COsV2 [P63/mmc] was studied in r²SCAN+DMFT at 600 K with a fixed double counting, paramagnetic, where its paramagnetic DMFT band gap equals 0.0 eV, its DMFT quasiparticle mass enhancement m*/m_b equals 1.12, its γ_DMFT per f.u. equals 5.9 mJ/(mol K²), its largest equal-time local moment along one axis in DMFT equals 1.72 Bohr magnetons and its largest long-lived local moment along one axis in paramagnetic DMFT equals 0.07 Bohr magnetons.
FeNiPt2 [P4/mmm] was studied in r²SCAN, where its volume per atom equals 13.5 Å³ per atom.